Computed values

[r2SCAN+rVV10] O vacancy near the interface of a-Al2O3 on In2O3(001) in the bixbyite (Ia-3) structure, 1.1 Å into the amorphous Al2O3 from interface 2, total charge 0, reaction: the O vacancy + H2 → 2 H on its cations (remark: one path at one site in one model; an end point may not be fully relaxed; may include a change elsewhere in the stack; not checked against measurements): reaction energy (final less initial state) = -1.21 eV
[optB88-vdW//rev-vdW-DF2] SiF3CH3 adspecies on the Si termination of TaSi2(10-12) (remark: the same calculation in rev-vdW-DF2 missed its lab check on binding energies): harmonic free energy of adsorption at 10 Pa (200 °C) = 0.73 eV, harmonic free energy of adsorption at 10 Pa (300 °C) = 0.95 eV, harmonic free energy of adsorption at 10 Pa (400 °C) = 1.16 eV
[HSE06 on r2SCAN geometries] amorphous In-Ga-Zn-O (In:Ga:Zn = 2:1:3), O atom (bonded to 3 In and 1 Zn; 3.04 Å from the defect) at an O vacancy (charge +2; the missing O was bonded to 1 In and 2 Zn; nearest metals Zn at 2.2 Å, Zn at 2.3 Å, In at 2.4 Å, Zn at 3.1 Å and In at 3.1 Å) (remark: such values missed their lab check; a learned potential made the glass): quadrupole coupling C_Q of ¹⁷O = 2.43 MHz
[a collision-limit estimate on ωB97M(2)//PBE0-D3(BJ)] gas-phase reaction Sn(OH)3 → Sn(OH)2 + OH (remark: not checked against measurements): log10 of an upper bound on the high-pressure rate constant in s⁻¹ (200 °C) = -2.8, log10 of an upper bound on the high-pressure rate constant in s⁻¹ (300 °C) = 0.6, log10 of an upper bound on the high-pressure rate constant in s⁻¹ (400 °C) = 2.9
[harmonic transition-state theory on RPBE//rev-vdW-DF2] elementary step Rh(CH3)(PF3)2* + * → Rh(PF3)2* + CH3* on Rh(211): log10 of the forward rate constant in s⁻¹ (200 °C) = 11.9, log10 of the forward rate constant in s⁻¹ (300 °C) = 12.1, log10 of the forward rate constant in s⁻¹ (400 °C) = 12.3, log10 of the backward rate constant in s⁻¹ (300 °C, per site at unit coverages) = 3.0
[RPBE ΔSCF on r2SCAN+rVV10 geometries] adsorbate-free Ru (0001) facet, Ga atom (in C2H5Ga; bonded to C, and to 3 Ru of the surface) of reacted GaEt3 (split into C2H5Ga (on Ru) and 2 × C2H5 (on Ru)), at a coverage of 0.99/nm² (remark: not checked against measurements; other products may be lower): core-level Ga 2p3/2 binding-energy shift (relative to Ga bonded to 3 C in gaseous GaEt3, after adding the adsorbate-free surface's work function) = -1.78 eV
[ωB97M-V/C-PCM//B3LYP-D4] the aqueous cleavage of the Hf-O bond of Hf(OH)3-OAl(OH)2(H2O) (a cluster model of doped or mixed HfO2) by OH⁻, 3 further explicit waters, etchant at 1 mol/L, hydrolysis (remark: this method missed its lab check; the change with temperature is unreliable; the metal has fewer neighbors than in many solids, so may react far more easily than its film; the metal may hold too few waters; ωB97M-V's barriers on metals are below measured ones; forms with a further bridge, which can be much lower, were left out): log10 of the Eyring rate per bond in s⁻¹ (80 °C, 1 mol/L of etchant) = 5.1
[r2SCAN+rVV10] β-Si3N4(0001) covered with NH2 (6.0 nm⁻²) and NH (6.0 nm⁻²), gain peak (mostly the Si-H stretch of SiH3 bonded to N; the higher in wavenumber of 2 such) in the infrared difference spectrum (after less before, reacting groups only, field normal to the surface, 20 cm-1 line width) of the step N-H* + SiH3(NiPr2) → N-SiH3* + HNiPr2, supercell cross-section 1.5 nm² (remark: such values missed their lab check in r2SCAN+rVV10; the product may have lower forms): harmonic wavenumber = 2206 cm-1
[PBEsol ΔSCF on r2SCAN+rVV10 geometries] amorphous SiO2 with 4.1 OH groups/nm², C atom (in a molecule with no bond to the surface; bonded to 2 H, C and Ru) of intact adsorbed RuCpEt(CO)2, at a coverage of 0.69/nm² (remark: not checked against measurements; one small patch, and a learned potential made the glass; the surface is metastable, as it has a lower form): core-level C 1s binding-energy shift (relative to C bonded to 2 H, C and Ru in gaseous RuCpEt(CO)2) = -0.64 eV
[HSE06 on r2SCAN geometries] low-density a-InGaZnO4 (ρ = 5.53 g/cm³), Ga atom (neighbours O at 1.82, 1.84 and 1.88 Å; nearest metal In at 3.09 Å; 1.93 Å from the defect) with the most spin in its sphere at an O vacancy (charge +1; the missing O was bonded to 2 In and 2 Ga; nearest metals Ga at 1.9 Å, In at 2.1 Å, Ga at 2.5 Å, In at 2.6 Å and Ga at 3.4 Å) (remark: a learned potential made the glass; this form is never the stable one in HSE06): net s spin on the atom (in its PAW sphere) = 0.080 electrons, net p spin on the atom (in its PAW sphere) = 0.098 electrons, net d spin on the atom (in its PAW sphere) = 0.010 electrons
[HSE06 on r2SCAN+rVV10 geometries] cation-codoped polar orthorhombic ZrO2 containing Ca (3.12% of cation sites) and Ta (6.25% of cation sites), fully relaxed Zr29Ta2CaO64 supercell, one special quasi-random structure (remark: not checked against measurements): computed band gap (counting any defect levels) = 5.2 eV
[r2SCAN+rVV10] rebonded SB steps on clean Si(001)-(2×1), reaction SiH3CH3(g) → SiH2CH3* + H* (dissociative adsorption) at two neighbouring rebonded atoms at a step's foot (bare Si and bare Si), periodic surface cell, 4.73 nm² (remark: not checked against measurements; a structure isn't fully relaxed; the steps were kept buckled, though a level form with spins is lower in some methods): reaction energy (from the separated reactants to the product) = -2.49 eV
[rev-vdW-DF2] MoO(EtCp) adsorbed on Mo(110) (remark: this method missed its lab check): formation energy (against Mo(s), CH4(g), H2O(g) and H2(g)) = 3.84 eV
[HSE06-D3(BJ)//r2SCAN+rVV10 with a CCSD(T) cluster correction] otherwise hydrogen-covered germanium (110) surface, reaction Cl* + H* → HCl(g) (recombinative desorption) at two bonded surface atoms (Ge-Cl and Ge-H), periodic surface cell, 1.36 nm² (remark: r2SCAN+rVV10 missed its lab check on barriers): activation barrier = 2.21 eV, reverse barrier (from the adsorbed products) = 0.35 eV, overall barrier (largest rise from any state to a later one, desorption included) = 2.21 eV
[HSE] Se-site Ti in free-standing 2H-MoSe2 single layer (remark: a lower bound, as the guest's own compounds aren't counted; not checked against measurements): formation energy when neutral (Mo-rich, with Ti from hcp Ti) = 1.21 eV, formation energy when neutral (Se-rich, with Ti from hcp Ti) = 2.37 eV
[HISS + transition-state theory with a kT/h prefactor] trivalent Si center back-bonded to two Si atoms and one O atom near the Si(001)/Al2O3 interface, 0.6 Å into the Si from interface 1, the upper (001) face of Si against Al2O3, total charge +1, reaction: Si-H + H on an anion → bare Si + H2 (remark: one path at one site in one model; the same calculation in HSE06 missed its lab check): log10 of the zero-point-corrected forward rate per second (at 125 °C) = -2.6, log10 of the zero-point-corrected forward rate per second (at 400 °C) = 4.0